Calculated properties

[PBEsol+DMFT] RuIr2 (space group P-3m1): maximum long-time d-shell magnetic moment in the paramagnetic phase = 0.097 μ_B, maximum equal-time d-shell moment = 1.574 μ_B, mass enhancement m*/m = 1.080
[AM05] lithium zinc gallium sulfide (LiZn₂GaS₄) (space group I4̄2m, No. 121): E_form = -0.9 eV/atom
[HSE06 hybrid DFT] vanadium iridium germanide (VIrGe) (space group F4̄3m, No. 216): calculated direct band gap = 1.934 eV, hole effective mass (harmonic mean over directions) = 0.702 m_0, arithmetic mean of the Voigt and Reuss shear moduli = 81.08 GPa, VRH Young's modulus = 216.0 GPa, elastic stiffness c11 = 296.8 GPa, elastic stiffness c12 = 172.8 GPa
[DFT (PBEsol)] K₂TeBr₄I₂ (space group I4/m, No. 87), -1.5% isotropic strain within the (001) plane: volume = 35 Å3/atom
[r2SCAN meta-GGA] LiZnSH (space group R-3m): E_form = -0.7 eV/atom
[PET-OMAD-S (machine-learned potential)] potassium magnesium tin telluride (K₂MgSnTe₄) (space group I4̄2m, No. 121) (remark: without LO-TO splitting): ω_max(Γ) = 245 1/cm
[HSEsol] cadmium titanium oxide (CdTi₂O₅) (space group Cmcm, No. 63): volume = 14 Å3/atom
[DFT (PBEsol)] CuCdGaTe3 (space group Cm): incompressibility = 50 GPa
[HISS+SOC] Na₂HgSiS₂Se₂ (space group Fmm2, No. 42): calculated VBM–CBM gap = 2.2 eV
[PBEsol0] alpha-quartz SiO₂: calculated VBM–CBM gap = 8.4 eV; vs experiment: band gap = 9.0 eV (quartz, approximate)
[r2SCAN meta-GGA] FeBi₂ intermetallic (space group I4/mcm, No. 140): incompressibility = 67 GPa
[r²SCAN-L] Zn₂CdHgS₃Se (space group Amm2, No. 38), +1.5% isotropic strain within the (100) plane: elastic strain energy = 3.168 meV per atom, mean biaxial stress (tension positive) = 1.521 GPa
[MS-B86bl] nickel chromium fluoride (NiCrF₆) (space group R3̄, No. 148) (remark: not the ground state; doubtful: it includes the strain energy of another functional's geometry): E_form = -2.1 eV/atom
[HSE06 hybrid DFT] Nb₃W₄Mo intermetallic (space group P4/mmm, No. 123) (remark: doubtful: it includes the strain energy of another functional's geometry): E_form = 0.0 eV/atom
[TASK] Zn₂Ge₂PAs₃ (space group C2, No. 5) (remark: doubtful): me* = 0.22 m_0
[r2SCAN meta-GGA] chromium germanide (CrGe) (space group P2₁3, No. 198), (001)-plane biaxial strain: +1.5%, cell clamped out of plane (remark: without LO-TO splitting): ω_max(Γ) = 292 1/cm